Calculated properties

## GaCd₂CuSe₄ in I-4, (110) in-plane biaxial strain of -3.6%
SevenNet-l3i5 (machine-learned potential) results
remark: without LO-TO splitting
highest-frequency Γ mode without LO–TO splitting: 233 cm⁻¹

## Hg₂Cd₂SeTe₃ in Pmm2
DFT-PBEsol results
remark: without LO-TO splitting
highest-frequency Γ mode without LO–TO splitting: 166 cm⁻¹